With RPBE, we obtain for H2O over W(110) half covered by a (2×1) O adlayer in threefold hollows (coverage 0.88 per nm², intact) a minimum O-W distance between adsorbate O and surface W of 2.45 Å.